monoclinic Sc2BiS3Br3 in P2_1/m was studied in r2SCAN+rVV10, where its net magnetization equals 0.00 Bohr magnetons per atom. tetragonal ordered HfSiSe0.5S0.5 in P4/nmm was studied in r²SCAN, where its net magnetization equals 0.00 Bohr magnetons per atom.